Simulation summary

B3LYP predicts that BaMg2P2O8 (R-3) has a computed energy band gap of 7.85 eV.